DFT results

Crystal & Space group & System & Method & Result \\
\hline
ordered Sn0.4Ge0.2Si0.4 & #12 & Ga_Ge center, 1 out of 6 & DFT-PBEsol & average DOS within approximately ±0.4 eV of the Fermi level 0.153 states/eV per atom \\
TaRu3B & Pm-3m & - & hybrid DFT (HSE06) & average DOS within approximately ±0.4 eV of the Fermi level 0.205 states/eV per atom \\
Hf2Zr2TaS10 & P-3m1 & neutral H interstitial, 45-atom cell & HSE06+D3(BJ) & average DOS within approximately ±0.4 eV of the Fermi level 0.257 states/eV per atom \\
A15 Nb3Ir & - & Cu_Nb center, 1 out of 24 & r2SCAN+rVV10+SOC & average DOS within approximately ±0.4 eV of the Fermi level 0.672 states/eV per atom \\
TaMoS2Se2 & Pmc21 & neutral Ta-on-Mo antisite, 24-atom cell & HSE06+D3(BJ) & average DOS within approximately ±0.4 eV of the Fermi level 0.351 states/eV per atom \\
W7Mo5 & Cmmm & - & HISS & average DOS within approximately ±0.4 eV of the Fermi level 0.344 states/eV per atom \\
La6IrTe2 & P31m & neutral Ir-on-Te antisite, 27-atom cell & DFT (r2SCAN) & average DOS within approximately ±0.4 eV of the Fermi level 1.051 states/eV per atom \\
MgScZr2C & P4/mmm & - & DFT (r2SCAN) & average DOS within approximately ±0.4 eV of the Fermi level 0.582 states/eV per atom \\
strontium nickel tin silicide SrNiSnSi & #6 & - & hybrid DFT (HSE06) & average DOS within approximately ±0.4 eV of the Fermi level 0.367 states/eV per atom; mixing energy relative to SrNiSi2 and SrNiSn2 in the Cmcm structure 56.19 meV/atom \\
titanium tungsten molybdenum selenide Ti2WMoSe8 & #44 & As_Se center (site 3 of 4), 1 out of 16 & DFT (r2SCAN) & average DOS within approximately ±0.4 eV of the Fermi level 0.242 states/eV per atom \\
Sr3ScTa2O9 & P-3m1 & K substituting for Sr (site 2 of 2), 1 in 6 & DFT (r2SCAN) & average DOS within approximately ±0.4 eV of the Fermi level 0.150 states/eV per atom \\
Li7Mg5Ni4Ag2 intermetallic & #8 & - & N12 & average DOS within approximately ±0.4 eV of the Fermi level 0.410 states/eV per atom \\